First-principles data

a free-standing (001) film of 6 cation layers cut from polar orthorhombic (Pca21) ZrO2, polar axis c, 1×2 cell, with 2 × (OH⁻ added on the positive face and H⁺ added on the negative face), doped with 1 Ta for Zr and 1 N for O per 53 Å² cell, dopants in the outermost cation layer at the polarization's positive face by r2SCAN+rVV10 (remark: not checked against measurements; includes a lasting rearrangement of the host) => minimum separation d$_{min}$ between tantalum and nitrogen atoms 2.13 angstrom, mean Δ(bond vector) far from dopants 0.02 angstrom